| Compound | Symmetry | System | Functional | Remark | 1D anharmonic fundamental frequency along this mode [cm⁻¹] | First overtone ν02 (anharmonic) [cm⁻¹] | ν_anh(0→1) with D replacing H [cm⁻¹] | Anharmonic H/D frequency ratio | Relative anharmonic shift from the harmonic wavenumber [%] |
|---|---|---|---|---|---|---|---|---|---|
| cubic boron arsenide | F-43m, no. 216 | Si at the B position paired with H at an interstitial site (Si_B–H_i), charge 0, C3v symmetry, local vibrational mode: the highest of 4, mainly a stretch of Si-H | r2SCAN meta-GGA | the neighbours' giving way would lower it by roughly 2% | 1844 | 3624 | 1333 | 1.384 | -3.5 |
| HfO2 | Pca21 | Sr on Hf's site next to interstitial H, charge -1, C1 symmetry, local vibrational mode: the highest of 3, mainly a stretch of O-H | r2SCAN meta-GGA | the structure may be metastable in r2SCAN | 3390 | 6572 | 2506 | 1.352 | -5.5 |
| aluminum nitride | - | C at the N position paired with H at an interstitial site (C_N–H_i), charge +4, C1 symmetry, local vibrational mode: the highest of 4, mainly a stretch of C-H | r2SCAN meta-GGA | the structure may be metastable in r2SCAN | 3049 | 5969 | 2263 | 1.348 | -4.1 |
| gallium phosphide | - | N at the P position paired with H at an interstitial site (N_P–H_i), charge +1, C3v symmetry, local vibrational mode: the highest of 4, mainly a stretch of N-H | r2SCAN meta-GGA | - | 3160 | 6147 | 2340 | 1.350 | -5.0 |